DFT results

compound	case	functional	remark	result	expt.
orthorhombic Mo2O8Zr	+2% strain along [001], no Poisson relaxation	r²SCAN	without LO-TO splitting	highest zone-center phonon 1012 cm⁻¹	-
ε-Bi2O3	ε_biax = +3% in the (100) plane, all other strains zero	GGA-PBEsol	-	computed band gap 2.43 eV	Bi2O3 (phase not stated): band gap 2.8 eV (n-type electrode)